DFT results

With HSE06, we obtain for the point defect Mo_Al in wurtzite aluminum nitride (space group P63mc) (charge +2, spin 1/2, about Cs symmetry, nucleus: N with 1 Mo at 1.91 Å and 3 Al at 1.94 to 1.97 Å, 1.91 Å from the atom with the most spin, mean of 2 alike) an isotropic ¹⁴N hyperfine coupling a of -1.65 MHz, an axial ¹⁴N hyperfine coupling b (A∥ = a + 2b) of 2.91 MHz, a quadrupole coupling eQVzz/h of ¹⁴N of -0.76 MHz, a field-gradient asymmetry η of 0.19, a net spin on the atom (in its Voronoi cell) of 0.044 electrons and a net p spin on the atom (in its PAW sphere) of 0.015 electrons.
With DD-PBE0 on HSE06 geometries, we obtain for the V_N–Mg_B pair in hexagonal boron nitride (at the measured lattice, charge -1, spin 1/2, about Cs symmetry, nucleus: N with 3 B at 1.43 to 1.46 Å, 1.46 Å from the atom with the most spin, mean of 2 alike) an isotropic ¹⁴N hyperfine coupling a of -2.27 MHz, an axial ¹⁴N hyperfine coupling b (A∥ = a + 2b) of 0.44 MHz, a quadrupole coupling eQVzz/h of ¹⁴N of -0.41 MHz and a net spin on the atom (in its Voronoi cell) of 0.010 electrons.
Calculations on the point defect Os_Si in β-silicon nitride (space group P63/m) (charge +1, spin 1/2, about Cs symmetry, nucleus: N with 2 Si at 1.74 to 1.76 Å and 1 Os at 1.84 Å, 1.84 Å from the atom with the most spin) with HSE06 yield an isotropic ¹⁴N hyperfine coupling a of -1.64 MHz, an axial ¹⁴N hyperfine coupling b (A∥ = a + 2b) of 0.73 MHz, a quadrupole coupling eQVzz/h of ¹⁴N of 1.28 MHz, a field-gradient asymmetry η of 0.27, a net spin on the atom (in its Voronoi cell) of 0.007 electrons and a net s spin on the atom (in its PAW sphere) of -0.001 electrons.
Calculations on interstitial Mo in wurtzite GaN (space group P63mc) (charge +3, spin 3/2, about Cs symmetry, nucleus: N with 3 Ga at 1.95 to 1.98 Å and 1 Mo at 2.04 Å, 2.04 Å from the atom with the most spin) with r2SCAN on HSE06 geometries (remark: in a test radical the isotropic part was over 25% off the all-electron value) yield an isotropic ¹⁴N hyperfine coupling a of 3.70 MHz and an axial ¹⁴N hyperfine coupling b (A∥ = a + 2b) of -1.56 MHz.